{"compound": "Fe2Co3Al", "space_group": "P-3m1", "method": "GGA-PBEsol", "phonon-limited resistivity at 300 K along the best direction [μΩ cm]": 4.64, "mean spin polarisation of a current that phonons alone scatter [%]": 91, "size of the mean spin polarisation of a current that phonons alone scatter [%]": 91, "largest spin polarisation along any direction of a current that phonons alone scatter [%]": 92}
{"compound": "Zr4C3O", "space_group": "#65", "method": "GGA-PBEsol", "phonon-limited resistivity at 300 K along the best direction [μΩ cm]": 14.64, "ratio of the highest to the lowest resistivity by direction": 1.28, "phonon-limited resistivity at 77 K by Ziman's formula [μΩ cm]": 1.03, "rise of the phonon-limited resistivity with temperature at 300 K [% per K]": 0.478, "Drude lifetime of the electrons at 300 K [fs]": 12.8, "plasma energy in PBEsol [eV]": 4.87}
{"compound": "Hf5O2N5", "space_group": "C2/m", "method": "r²SCAN", "phonon-limited resistivity at 300 K along the best direction [μΩ cm]": 22.82}
{"compound": "Er4GaS2", "space_group": "#63", "method": "GGA-PBEsol", "phonon-limited resistivity at 300 K along the best direction [μΩ cm]": 53.71, "ratio of the highest to the lowest resistivity by direction": 2.98, "phonon-limited resistivity at 77 K by Ziman's formula [μΩ cm]": 15.59, "rise of the phonon-limited resistivity with temperature at 300 K [% per K]": 0.353, "Drude lifetime of the electrons at 300 K [fs]": 10.3, "plasma energy in PBEsol [eV]": 2.44}
{"compound": "TiNb5C4", "space_group": "#12", "method": "r²SCAN", "phonon-limited resistivity at 300 K along the best direction [μΩ cm]": 27.16}
{"compound": "LaYIn6", "space_group": "P4/mmm", "method": "GGA-PBEsol", "phonon-limited resistivity at 300 K along the best direction [μΩ cm]": 15.37, "ratio of the highest to the lowest resistivity by direction": 1.02, "phonon-limited resistivity at 77 K by Ziman's formula [μΩ cm]": 3.13, "rise of the phonon-limited resistivity with temperature at 300 K [% per K]": 0.346, "Drude lifetime of the electrons at 300 K [fs]": 9.4, "plasma energy in PBEsol [eV]": 5.79}
{"compound": "Nb2AlC MAX phase", "method": "r²SCAN", "phonon-limited resistivity at 300 K along the best direction [μΩ cm]": 11.89}
{"compound": "Ti3GaC2", "space_group": "#194", "method": "r²SCAN", "phonon-limited resistivity at 300 K along the best direction [μΩ cm]": 13.96}
{"compound": "SrCa3Cu", "space_group": "#11", "method": "r²SCAN", "phonon-limited resistivity at 300 K along the best direction [μΩ cm]": 19.94}
{"compound": "Fe3AlH", "space_group": "#221", "method": "GGA-PBEsol", "phonon-limited resistivity at 300 K along the best direction [μΩ cm]": 30.23}
{"compound": "CsCl-type FeCo", "method": "GGA-PBEsol", "phonon-limited resistivity at 300 K along the best direction [μΩ cm]": 2.45, "mean spin polarisation of a current that phonons alone scatter [%]": 94, "size of the mean spin polarisation of a current that phonons alone scatter [%]": 94, "largest spin polarisation along any direction of a current that phonons alone scatter [%]": 94}
{"compound": "HoPt", "space_group": "Cmcm", "method": "GGA-PBEsol", "phonon-limited resistivity at 300 K along the best direction [μΩ cm]": 9.83, "ratio of the highest to the lowest resistivity by direction": 2.31, "phonon-limited resistivity at 77 K by Ziman's formula [μΩ cm]": 2.86, "rise of the phonon-limited resistivity with temperature at 300 K [% per K]": 0.343, "Drude lifetime of the electrons at 300 K [fs]": 13.3, "plasma energy in PBEsol [eV]": 5.22}
{"compound": "Zr2InC MAX phase", "space_group": "P63/mmc", "method": "r²SCAN", "phonon-limited resistivity at 300 K along the best direction [μΩ cm]": 11.04}